Crystal	System	Method	Remark	Nearest-neighbour distance d<sub>NN</sub> of N (neighbour: O), charge +5 [Å]	Displacement of N from the lattice site in charge state +5 [Å]
tetragonal perovskite PbTiO<sub>3</sub>	N dopant on an O site (N<sub>O</sub>), Wyckoff 2c, CN = 2 (Ti), d<sub>avg</sub> = 1.97 Å	DD-RSH-CAM	-	1.21	2.05
cubic In<sub>2</sub>O<sub>3</sub>	N dopant on an O site (N<sub>O</sub>)	DD-RSH-CAM	this charge state isn't settled	1.23	2.09